Computed values

r2SCAN meta-GGA predicts that a (100)-oriented orthorhombic Ca<sub>3</sub>AsN surface (Ca termination above CaAsN) has an onset of empty surface states below the bulk CB edge of 0.60 eV and a half the trace of the surface stress tensor (tensile positive) of 0.7 N/m.